Calculated properties

formula, space group, case, expt., method, remark, result
monoclinic In₃Sr₇O₂, "P2/m, No. 10", "Zn_In (next to 2 In and 10 Sr), on 1 of 6 sublattice sites", -, hybrid DFT (HSE06), -, density of states within about 0.4 eV of the Fermi energy 0.392 states/eV per atom
NaO2Br, P21/c, "(010) surface, 17.0 Å film", -, DFT (r2SCAN), -, ionization energy 4.89 eV
orthorhombic Ir₅Ta₃, "Pbam, No. 55", -, -, DFT-LDA, doubtful: it includes the strain energy of another functional's geometry, E_form -0.59 eV per atom
chalcopyrite MgSiP2, I-42d, "Ta substituting for Mg, 1 in 10", -, DFT (PBEsol), -, net spin magnetisation per cell 1.071 μ_B; largest local spin magnetic moment μ_spin 0.489 μ_B
W3MoSe8, P-6m2, "S substituting for Se (site 4 of 4), 1 in 24", -, r2SCAN+D3(BJ), -, cell parameter a 3.294 angstrom; length of lattice vector c 26.07 angstrom; avg. dopant–NN distance (3 neighbors) 2.407 angstrom; volumetric strain based on volume per atom -0.521 %
orthorhombic EuH₂(0 0 1), "Pnma, No. 62", slab thickness = 6.9 Å, -, DFT (PBEsol), -, electron affinity 2.10 eV
cubic Zn₂AgPd(1 1 0), "Fm3̄m, No. 225", slab thickness = 8.7 Å, -, TM, -, WF 4.73 eV
orthorhombic Li₂CsH₆N₃, "Cmcm, No. 63", "Ge_N (5-fold site), on 1 of 12 sublattice sites", -, vdW-DF, -, computed HOMO-LUMO energy gap ΔE_HL 0.873 eV
orthorhombic Al₂Mo₂TaW₃, "Pmm2, No. 25", -, -, EAM (force field), -, "Hill shear modulus 103.6 GPa; E_Hill 272.6 GPa; ω_max(Γ) of the simulation cell 314.4 cm⁻¹; E_mix (ref. W₃Mo₃Al₂ and W₃Ta₃Al₂, both Pmm2) -11.64 meV/atom; Poisson's ratio from the Hill-averaged bulk and shear moduli 0.316; aggregate compressional wave velocity V_P 5.657 km s⁻¹"
cubic In₂Ni₆C(1 1 1), "Fm3̄m, No. 225", slab thickness = 13.0 Å, -, DFT (PBEsol), -, WF 4.86 eV
monoclinic V₃Se₃S, "Cm, No. 8", -, -, PBEsol+DMFT, -, largest lasting magnetic moment of any d shell in the paramagnetic regime 2.424 μ_B; maximum short-time (τ = 0) d-shell moment 2.729 μ_B
CuAlSe2, R3m, "(11-20) surface, 5.9 Å film", bulk CuAlSe2 (I-42d): band gap 2.6 eV, hybrid DFT (HSE06), -, "computed direct gap E_g,dir 0.930 eV"
tetragonal AlPd₅Hf, "P4/mmm, No. 123", "Cd_Pd (12-fold site), on 1 of 20 sublattice sites", -, PET-MAD-S 1.6 (machine-learned potential), -, energy of substitution 0.97 eV
Mg2Pt4Pd2B, I4/mmm, "(101) surface, 13.9 Å film", -, PET-OMAD-S (machine-learned potential), -, surface energy σ 1.59 J/m^2
cubic CaHe₂ZrF₆, "Fm3̄m, No. 225", -, -, DFT (r2SCAN), -, E_form -3.29 eV per atom
triclinic AuMnO₃, "P1̄, No. 2", -, -, HISS, not the ground state, computed max. energy gap near E_F 3.038 eV; computed HOMO-LUMO energy gap ΔE_HL 3.038 eV; largest local spin magnetic moment μ_spin 3.478 μ_B
trigonal Mg₂SrAs₂(101̄1), "P3̄m1, No. 164", slab thickness = 10.1 Å, -, BEEF-vdW, -, electron affinity 2.70 eV
tetragonal WSc(1 0 0), "P4/nmm, No. 129", slab thickness = 11.2 Å, -, DFT (PBEsol), -, WF 3.64 eV
cubic CoIrSc₂, "Fm3̄m, No. 225", "neutral V_Sc, simulation box of 32 atoms", -, HISS, doubtful, net spin magnetisation per cell 4.117 μ_B
cubic FeAgCs₂Cl₆(1 1 0), -, slab thickness = 7.1 Å, -, DFT (r2SCAN), not the ground state, ionization energy 6.38 eV
tetragonal Zn₄MgCa₂Ge₃, "P4̄m2, No. 115", "neutral V_Ca, vs. pure elements, 30 atoms/cell", -, DFT (r2SCAN), -, E_f 2.81 eV
monoclinic NaSbSe₂, "C2/m, No. 12", -, -, TASK, doubtful, direction-averaged hole mass m_h (harmonic mean) 0.784 m_e
rhombohedral Al₂Cu₃Pt₂, "R3m, No. 160", "neutral V_Al (next to 6 Al, 3 Cu and 3 Pt), simulation box of 28 atoms", -, DFT (PBEsol), -, density of states within about 0.4 eV of the Fermi energy 0.446 states/eV per atom
trigonal Al₃CuAg(101̄0), "P3̄m1, No. 164", slab thickness = 11.0 Å, -, hybrid DFT (HSE06), doubtful: it includes the strain energy of another functional's geometry, surface energy σ 1.16 J/m^2
cubic SnCuRhMg(1 1 0), "F4̄3m, No. 216", slab thickness = 4.4 Å, -, DFT (PBEsol), -, surface energy σ 1.02 J/m^2
orthorhombic PtRh₂, "Pnma, No. 62", "neutral Rh_Pt, simulation box of 24 atoms", -, r2SCAN+SOC, -, density of states within about 0.4 eV of the Fermi energy 1.462 states/eV per atom
tetragonal ordered UMo₀.₅W₀.₅N₄, "I4/mmm, No. 139", -, -, hybrid DFT (HSE06), -, V/N 10.7 Å³ per atom
tetragonal Nb₅Se₄, "I4/m, No. 87", "Br_Se, on 1 of 12 sublattice sites", -, HISS, doubtful: the cell isn't fully relaxed, density of states within about 0.4 eV of the Fermi energy 0.384 states/eV per atom
hexagonal GaZr₄PN₂, "P6̄m2, No. 187", "C_N, on 1 of 8 sublattice sites", -, DFT (PBEsol), -, energy of substitution 1.59 eV
tetragonal Ga₄ZnAu₃Sr₂, "P4̄m2, No. 115", "neutral V_Sr, vs. pure elements, 40 atoms/cell", -, vdW-DF2, doubtful: it includes the strain energy of another functional's geometry, E_f 2.73 eV
tetragonal SnCd₄S₅(1 1 0), "I4/mmm, No. 139", slab thickness = 10.9 Å, -, r2SCAN+SOC, doubtful: it includes the strain energy of another functional's geometry, surface energy σ 0.29 J/m^2
rhombohedral CuV₃Ti₂, "R3̄m, No. 166", -, -, DFT-LDA, -, density of states within about 0.4 eV of the Fermi energy 1.246 states/eV per atom